Q: What does RPBE on rescaled rev-vdW-DF2 geometries give for substitutional Ir at the Ti site 0.6 Å below the Si/Ti-terminated C54-TiSi2(131) surface (indices refer to a cell with a < b < c) (remark: the same calculation in rev-vdW-DF2 missed its lab check on pure metals)?
A: The substitution energy (Ir taken from solid Ir, Ti returned to solid Ti) is -0.31 eV and the segregation energy (from the like site 4.6 Å deep, negative if this site is favored) is -0.71 eV.

Q: What does G0W0@ωB97X-D3(BJ)//ωB97X-D3(BJ) give for gaseous SbEt3 (name: triethylantimony) (remark: not checked against measurements)?
A: The binding energy of occupied level 2 (counted from the highest, with levels of like energy grouped) is 9.8 eV, the binding energy of occupied level 3 (counted from the highest, with levels of like energy grouped) is 12.3 eV, the binding energy of occupied level 4 (counted from the highest, with levels of like energy grouped) is 12.7 eV, the binding energy of occupied level 5 (counted from the highest, with levels of like energy grouped) is 12.9 eV, the binding energy of occupied level 6 (counted from the highest, with levels of like energy grouped) is 13.2 eV and the binding energy of occupied level 7 (counted from the highest, with levels of like energy grouped) is 13.8 eV.